crystal	space group	system	method	remark	result	experiment
CsTl₃Br₄	Pm3̄m, no. 221	(211) face	r²SCAN+rVV10	perhaps lowered by a distortion	specific surface energy 0.20 J/m^2	-
Sc₅AsTe₅	C2/m, no. 12	-	r²SCAN+rVV10	-	shear modulus 41 GPa; E-modulus 100 GPa	-
InGaSe3	Cc	bands: hse06, direction: fastest, kelvin: 300, field: 100, length: 50	ensemble Monte Carlo (on r²SCAN's valleys corrected by HSE06)	-	peak electron drift velocity 1.43 10⁷ cm/s; electric field to reach 90% of the maximum electron drift velocity 22 kV/cm; threshold field E_th for peak electron velocity 29 kV/cm; (v_peak − v_d(2E_peak))/v_peak for electrons 29 %; electron v_d (100 kV/cm) 0.80 10⁷ cm/s; ensemble-averaged electron energy at a field strength of 100 kV/cm 0.654 eV	-
VFeCo₄Ga₂	I4₁/amd, no. 141	-	r²SCAN	-	volume per atom 11.6 Å^3/atom	-
V₂Mo₂O₁₁	P1̄, no. 2	(010) face	r²SCAN+U	-	specific surface energy 0.17 J/m^2	-
Zn₂VN₃	Imm2, no. 44	-	r²SCAN	-	magnetic moment per atom 0.00 Bohr magnetons per atom	-
Zr₂Mo₂SiC₃	P6₃/mmc, no. 194	-	GGA-PBEsol	-	magnetic moment per atom 0.00 Bohr magnetons per atom	-
Mg₃Nb₂O₈	C2/m, no. 12	-	HSE	-	computed minimum direct energy gap 6.07 eV	-
W₂MoO₇F₂	C2, no. 5	-	r²SCAN	-	width of the transparency window above the lowest plasmon 1.17 eV; width of the photon-energy interval showing hyperbolic behaviour 0.00 eV; C* value in CIELAB colour space 55; perceptual lightness L* 47; a* value 43; yellowness (b*) 34	-
NbP₂ (niobium diphosphide)	C2/m, no. 12	-	GGA-PBEsol	-	mass density 5.49 g cm⁻³; energy relative to competing phases -24 meV atom⁻¹; electronic density of states at the Fermi level N(E_F) 0.07 per eV per atom	density = 5.392 g/cm³ (X-ray)
Ta₃O₅F₄	P2₁, no. 4	-	r²SCAN	-	computed bandgap energy 0.00 eV	-
Na₂LiTaNb₂O₆	R3m, no. 160	temperature: 300	HSE	-	lattice thermal conductivity along the c axis at 300 K (BTE, HSE06) 1.85 W/mK	-
SrLa₅BiSe₇	P1, no. 1	-	r²SCAN	-	shear modulus 30 GPa; E-modulus 78 GPa	-
Nd₄Zn₁₂PbSnGe₄	Pm, no. 6	-	r²SCAN, at 300 K with vibrations	-	equilibrium volume at 300 K (r2SCAN + phonons) 20.00 Å^3/atom	-
ScHfZnGa₃Al₁₀	P4mm, no. 99	-	r²SCAN	-	electrical resistivity of a square nanowire 8 nm wide at 300 K (r2SCAN) 25.5 μΩ·cm	-
Cd2TeI2	R-3m	-	r²SCAN+D4	-	magnetic moment per atom 0.00 Bohr magnetons per atom	-
AlTi₃Si₃O₁₂N	R3, no. 146	temperature: 300	Boltzmann equation in r²SCAN	-	average lattice thermal conductivity at 300 K (r2SCAN) 8.6 W/mK; minimum principal component of κ_ph(300 K) from the BTE at the r²SCAN level 7.93 W/mK; max-to-min anisotropy ratio of the phonon thermal conductivity at 300 K from r²SCAN BTE calculations 1.26; mean relative spectral width of the phonon modes at 300 K from Boltzmann transport theory at the r²SCAN level 1.30 %; fraction of the phonon thermal conductivity carried by interband tunneling at 300 K (r2SCAN BTE) 6.00 %	-
tetragonal strontium bismuth tantalate	-	-	HSE	-	computed minimum direct energy gap 4.02 eV; mass density 8.94 g cm⁻³; energy relative to competing phases 29 meV atom⁻¹	SrBi2Ta2O9 (Cmc21): band gap = 3.94 eV (photoconductivity), density = 8.801 g/cm³ (from XRD lattice parameters)
Rb₂KCd₇TlIn₃Sb₁₃	Cm, no. 8	-	r²SCAN+rVV10	-	mass density 5.86 g cm⁻³; energy relative to competing phases 13 meV atom⁻¹; atomisation energy per atom 2.41 eV/atom	-
Na2N	Immm	-	optB86b-vdW	-	volume per atom 24.4 Å^3/atom	-
Tl₈Cd₃Zn₉Te₁₆	P2, no. 3	-	r²SCAN	-	mass density 6.97 g cm⁻³; energy relative to competing phases 41 meV atom⁻¹; atomisation energy per atom 2.39 eV/atom	-
BaSnP₂	I4̄2d, no. 122	-	HSE06+D3	-	volume per atom 27.4 Å^3/atom	-
Co₅Pt₂	C2/m, no. 12	-	r²SCAN	-	magnetic moment per atom 1.47 Bohr magnetons per atom	-
CsRbLa₂Si₂O₈	P2₁, no. 4	temperature: 300	r²SCAN	-	c-axis lattice thermal conductivity at 300 K from the Boltzmann transport equation with r2SCAN 1.13 W/mK	-
Li₂MgMn₃GeAs₂	P4/nmm, no. 129	-	r²SCAN	-	volume per atom 17.4 Å^3/atom	-
VCoP	F4̄3m, no. 216	-	r²SCAN	-	magnetic moment per atom 0.33 Bohr magnetons per atom	-
Sc2NiS	Cmcm	-	r²SCAN, from the Fermi surface	-	⟨ħω_p⟩ 3.29 eV	-
Sc₂TcAl	Fm3̄m, no. 225	-	r²SCAN+rVV10	-	shear modulus 50 GPa; E-modulus 132 GPa	-
Ca2Ir2O7	Fd-3m	-	r²SCAN	-	formation energy -1.79 eV/atom	-
ZnNi₃O₂(SeO₃)₂	R3̄m, no. 166	-	r²SCAN+U	-	bulk modulus B_0 101 GPa	-
Zr₈Tc	R3̄, no. 148	(21̄1̄3) face	r²SCAN	-	specific surface energy 1.70 J/m^2	-
ErWB₄	Pbam, no. 55	(120) face	r²SCAN	-	specific surface energy 2.76 J/m^2	-